We ran r²SCAN+D3(BJ) on a B dopant on a Sn site in Ca2SnO4 [No. 55] (1 out of 4) (remark: doubtful: it includes the strain energy of another functional's geometry) and found that its energy of substitution is 1.7 eV.
When a Ga dopant on a Si site (site 2 of 3) in Si7CGe6 [No. 146] (1 out of 14) is calculated with DFT (PBEsol), the energy of substitution is 0.3 eV.
When a W dopant on a Sc site in Sc4Ir7Ge6 [No. 229] (1 out of 8) is calculated with hybrid DFT (HSE06), the energy of substitution is 4.4 eV.
When an O dopant on a Cl site (4-fold site) in KCdCl3 [No. 74] (1 out of 18) is calculated with DFT (PBEsol), the energy of substitution is 2.2 eV.
When a P dopant on an O site (3-fold site) in beta-CoSO4 (1 out of 32) is calculated with hybrid DFT (HSE06) (remark: not the ground state; doubtful: it includes the strain energy of another functional's geometry), the energy of substitution is 6.3 eV.
When an Al dopant on a Ge site in Hf2PdGe2 [No. 127] (1 out of 12) is calculated with r²SCAN+D3(BJ), the energy of substitution is 0.2 eV.
We ran rVV10 on Te substituting for Se (next to 3 Mo) in NbMo3S4Se4 [Pmm2] (1 in 8) and found that its energy of substitution is 0.6 eV.
We ran hybrid DFT (HSE06) on a Sn dopant on an In site (site 3 of 4) in ordered In0.8Al0.2P0.8As0.2 [No. 44] (1 out of 12) (remark: doubtful: it includes the strain energy of another functional's geometry) and found that its energy of substitution is 1.6 eV.
We ran DFT (PBEsol) on a Cs dopant on a Rb site in RbCu2I3 [No. 62] (1 out of 8) and found that its energy of substitution is -0.2 eV.
We ran DFT (PBEsol) on a Ga dopant on an Al site in LaNiAl [No. 14] (1 out of 8) and found that its energy of substitution is -0.3 eV.
When a S dopant on an O site (site 2 of 2) in ScAlO3 perovskite (1 out of 24) is calculated with hybrid DFT (HSE06), the energy of substitution is 5.6 eV.
We ran DFT (LDA) on a Ge dopant on an As site (site 3 of 4) in ordered In0.75Ga0.25P0.5As0.5 [No. 160] (1 out of 12) (remark: doubtful: it includes the strain energy of another functional's geometry) and found that its energy of substitution is 1.2 eV.
We ran r²SCAN+SOC on a Ca dopant on a Sr site in Sr2IrAuC [No. 123] (1 out of 12) (remark: doubtful: it includes the strain energy of another functional's geometry) and found that its energy of substitution is -0.1 eV.
We ran PET-OMAD-S (machine-learned potential) on a Si dopant on a N site (next to 1 Al, 4 Sc and 1 Y) in YSc2AlN4 [No. 65] (1 out of 16) and found that its energy of substitution is 6.7 eV.
When a W dopant on a Nb site in A15 Nb3Pt (1 out of 24) is calculated with MS-PBEl (remark: doubtful: it includes the strain energy of another functional's geometry), the energy of substitution is 0.6 eV.
We ran DFT (PBEsol) on a Hf dopant on a Nb site in TiNbGaC [No. 187] (1 out of 8) and found that its energy of substitution is -0.2 eV.
When Au substituting for Cu (site 5 of 5) in AgCu7 [P2/m] (1 in 28) is calculated with DFT (PBEsol), the energy of substitution is -0.1 eV.
When Ta substituting for Ag (5-fold site) in Ag6SiSO8 [I41/amd] (1 in 12) is calculated with DFT (r2SCAN), the energy of substitution is -2.0 eV.
We ran MS0 on a Se dopant on a P site (site 2 of 2) in In8N3P2As3 [No. 6] (1 out of 4) (remark: doubtful: it includes the strain energy of another functional's geometry) and found that its energy of substitution is -0.9 eV.
When La substituting for Ta in Ba2BiTaO6 [R-3] (1 in 4) is calculated with DFT (r2SCAN) (remark: doubtful), the energy of substitution is 3.9 eV.
When an Al dopant on a Si site in LaAuZn2Si [No. 5] (1 out of 5) is calculated with DFT (PBEsol), the energy of substitution is 0.5 eV.
We ran hybrid DFT (HSE06) on Ge substituting for Si in Cu4NiSi2S7 [P1] (1 in 4) (remark: doubtful: it includes the strain energy of another functional's geometry) and found that its energy of substitution is 0.9 eV.
When a Cu dopant on an Au site (site 2 of 2) in ScRhAu2 [No. 119] (1 out of 16) is calculated with hybrid DFT (HSE06), the energy of substitution is 0.5 eV.
We ran hybrid DFT (HSE06) on a Ni dopant on a P site (site 2 of 2) in orthorhombic CdP2 (1 out of 16) (remark: doubtful: it includes the strain energy of another functional's geometry) and found that its energy of substitution is 2.0 eV.
When a Hf dopant on a Ti site in ordered Zr0.5Ti0.5SiO4 [No. 8] (1 out of 4) is calculated with r²SCAN+D3(BJ)-ATM, the energy of substitution is -1.4 eV.
We ran N12 on La substituting for Sc in ScNiZn4 [Pmma] (1 in 4) (remark: doubtful: it includes the strain energy of another functional's geometry) and found that its energy of substitution is 0.1 eV.
When W substituting for Ge in Ge2N2O [Cm] (1 in 12) is calculated with hybrid DFT (HSE06), the energy of substitution is 1.8 eV.
When an Al dopant on a Ga site in Sc5Pt4Ga [No. 123] (1 out of 4) is calculated with DFT (r2SCAN), the energy of substitution is 0.3 eV.
When Si substituting for C in Y2CSe [P63/mmc] (1 in 8) is calculated with DFT (r2SCAN), the energy of substitution is 0.8 eV.
When a Pt dopant on a B site in AgBC4N4 [No. 215] (1 out of 4) is calculated with r²SCAN+rVV10, the energy of substitution is 2.5 eV.
We ran DFT (PBEsol) on a K dopant on a Rb site in Rb2LiAlH6 [No. 225] (1 out of 8) and found that its energy of substitution is -0.1 eV.
We ran hybrid DFT (HSE06) on a Fe dopant on a Co site in PdCoGe [No. 189] (1 out of 9) (remark: not the ground state; doubtful: the cell isn't fully relaxed) and found that its energy of substitution is -0.3 eV.